Calculated properties

[r2SCAN] BiSbSeTe2, sheet, +1.5% uniaxial strain in its plane, at right angles to a shortest lattice vector: electron effective mass = 0.11 mₑ
[LDA] MgCd₂ZnO₄ (P3m1) (remark: doubtful: the gap is so narrow that the bands may be inverted): electron effective mass = 0.09 mₑ
[PBE+D3(BJ)] W₃MoS₈ (P6̄m2), +2.25% (0001) biaxial strain, out-of-plane dimension fixed: electron effective mass = 0.61 mₑ
[PBEsol] GeSiO₄ (C2), external pressure of 4 GPa: electron effective mass = 0.53 mₑ
[PBE] Na₂MnCl₄ (Pbam), -1.5% [001] uniaxial strain (remark: doubtful): electron effective mass = 2.80 mₑ
[mBJ] Mg₂TiSnO₆ (R3) (remark: doubtful): electron effective mass = 2.33 mₑ
[PBE] lithium bismuthate (LiBiO₃) (R3̄): electron effective mass = 0.37 mₑ
[LDA] ZrHfS3Se (P3m1): electron effective mass = 0.54 mₑ
[PBE] MgHfAs₂ (I4̄2d): electron effective mass = 0.86 mₑ
[WC] Ba2ZrPbO6 (P4/mmm): electron effective mass = 0.28 mₑ
[PBEsol] SnGeSi₂O₈ (Cmmm), external pressure of 5 GPa: electron effective mass = 0.31 mₑ
[GLLB-SC] Hf₃Ge₃N₈ (C2): electron effective mass = 0.55 mₑ
[PW91] LuScSi₂Se₇ (C2), external pressure of 8 GPa: electron effective mass = 0.50 mₑ
[PBEsol] Ga₂AsCl (Pmn2₁), -2% (001) biaxial strain (remark: doubtful): electron effective mass = 0.49 mₑ
[r2SCAN+rVV10] lead zirconium oxide (PbZrO₃) (P4mm), -1% (001) biaxial strain: electron effective mass = 0.33 mₑ
[PBE] Sn₂Ge₂SeTe₃ (Cm), -1% [001] uniaxial strain (remark: doubtful: the gap is so narrow that the bands may be inverted): electron effective mass = 0.29 mₑ